DFT results

- Ge4RuP4 (P1), -2.25% uniaxial strain along [100]: HSE calculated min. direct gap 1.829 eV, total energy per atom referenced to zero strain 4.592 meV per atom, uniaxial stress σ (positive in tension) -3.543 GPa
- Lu₂C₂N₄O (C2/c), -1% biaxial strain in the (001) plane: r²SCAN calculated min. direct gap 4.191 eV
- Cu2MgSnS2Se2 (C2): LDA (remark: doubtful: the gap is so narrow that the bands may be crossed or inverted) calculated min. direct gap 0.036 eV
- ordered BiSbS₀.₅Te₂.₅ (R3m), +2% uniaxial strain along [11-20]: r2SCAN+D3(BJ) calculated min. direct gap 0.477 eV
- CI3F3Si (C2/m), at 3 GPa: HSE06+D3 calculated min. direct gap 3.602 eV, hole conductivity effective mass (directional harmonic mean) 1.294 m_e
- InSnO3 (P-31m), -0.8% biaxial strain in the (0001) plane: PBEsol+D3 calculated min. direct gap 1.145 eV
- ScSiSe₃ (R3̄), +4.5% biaxial strain in the (0001) plane: r2SCANh calculated min. direct gap 2.244 eV
- Al₃B₂As₅ (Imm2), on the lattice of Ga3B2As5: HSE calculated min. direct gap 1.505 eV
- AlSnSb (P-3m1): LDA calculated min. direct gap 0.323 eV
- C₃H₅N₃O₈ (Cmc2₁), -1.5% biaxial strain in the (001) plane, other dimensions held: revPBE0 calculated min. direct gap 6.430 eV
- TlGaF₆ (R3̄), +3% biaxial strain in the (0001) plane, other dimensions held: HSE calculated min. direct gap 4.787 eV, total energy per atom referenced to zero strain 1.200 meV per atom, mean in-plane stress σ∥ (positive = tensile) 0.985 GPa
- Ba₂UP₂O₁₀ (C2/m), +0.75% biaxial strain in the (100) plane: DD-PBE0 calculated min. direct gap 6.264 eV
- PdF2-type nickel fluoride, spins up-up-down-down: evGW0@r2SCAN calculated min. direct gap 7.108 eV [experimental value: NiF2 (P42/mnm): band gap = 9.0 eV]
- CBrN (Pmmn): TASK calculated min. direct gap 6.564 eV
- ScOCl (Pmmn): HSE06+D3(BJ) calculated min. direct gap 5.997 eV, hole conductivity effective mass (directional harmonic mean) 0.887 m_e
- CuAu-ordered copper indium sulfide (P4̄m2): LAK calculated min. direct gap 0.487 eV [experimental value: CuInS2 (chalcopyrite, I-42d): band gap = 1.53 eV (300 K)]
- dry ice (carbon dioxide), at 1 GPa: HSE06+D3 calculated min. direct gap 8.684 eV
- ordered In₀.₁₂₅Ga₀.₃₇₅Al₀.₅N (P3m1), +2.25% uniaxial strain along [0001]: HSE calculated min. direct gap 2.377 eV, hole conductivity effective mass (directional harmonic mean) 0.781 m_e, total energy per atom referenced to zero strain 6.313 meV per atom, uniaxial stress σ (positive in tension) 8.034 GPa
- ZrP₂O₆F₂ (P3̄m1): vdW-DF3-opt2 calculated min. direct gap 4.175 eV
- Ba₂Bi₂O₇ (C2/m), -3.6% biaxial strain in the (010) plane, other dimensions held: GW (G₀W₀@r2SCAN) calculated min. direct gap 3.342 eV
- B₄P₃As (P3m1), +1.2% shear strain between [11-20] and [1-100]: HSE calculated min. direct gap 3.257 eV
- K2PbSnGeSe4 (Cm): MS2 calculated min. direct gap 1.084 eV
- PdPtSe₂O₆ (P1̄), -3% uniaxial strain along [001]: rMGGAC calculated min. direct gap 1.674 eV
- Ba₂MgF₆ (I4/mmm), +1.5% shear strain between [001] and [100]: HSE calculated min. direct gap 9.118 eV, total energy per atom referenced to zero strain 0.370 meV per atom, shearing stress (τ) 0.511 GPa